crystal  symmetry  case  theory  result
Cd<sub>4</sub>S<sub>3</sub>Te  Pmm2, no. 25  -  Stillinger-Weber (force field)  V/N 26.9 Å³ per atom
GaInSb<sub>2</sub>(11-20) surface  P3m1, no. 156  film thickness 9.1 Å  LAK  VBM depth below vacuum 4.91 eV